Computed values

When the tetragonal TiNb$_{4}$Ge$_{3}$ (1 0 1) surface (space group I4/mcm) (11.2 Å film) is calculated with hybrid DFT (HSE06), the electron work function is 4.09 eV.
We ran DFT-PBEsol on the rhombohedral Ti$_{2}$Pt$_{3}$Zn$_{2}$ (10$\bar{1}$1) surface (space group R$\bar{3}$m) (11.2 Å film) and found that its electron work function is 3.38 eV.
We ran BEEF-vdW on the hexagonal MgCuAs (10$\bar{1}$0) surface (space group P6$_{3}$mc) (14.2 Å film) and found that its electron work function is 4.70 eV.
We ran r²SCAN+D3(BJ) on a free-standing 2D crystal of monoclinic NbFeSe$_{2}$ (space group P2$_{1}$/c) (2 layers) and found that its electron work function is 4.71 eV.
We ran DFT-PBEsol on the tetragonal Co$_{2}$ZnGe (1 1 0) surface (space group P4/mmm) (8.0 Å film) and found that its electron work function is 4.88 eV.
We ran hybrid DFT (HSE06) on the hexagonal La$_{6}$RuSn$_{2}$ (10$\bar{1}$0) surface (space group P$\bar{6}$2m) (14.5 Å film) and found that its electron work function is 2.38 eV.
We ran r²SCAN+SOC on the monoclinic RhPt$_{2}$Pd$_{8}$ (0 0 1) surface (space group C2/m) (5.9 Å film) and found that its electron work function is 5.00 eV.
When the (100) surface of WAlO4 (space group Cmmm) (9.5 Å film) is calculated with WC, the electron work function is 7.07 eV.